## In2O3 in Pbcn
HSE06 with spin-orbit coupling where it matters, over all directions results
effective mass of electrons: 0.20 m_e
experimental value: In2O3 (Ia-3): electron mass = 0.3 m_e (crystalline)

## BaY2S4 in Pnma
r2SCAN, without spin-orbit coupling, over all directions results
effective mass of electrons: 0.55 m_e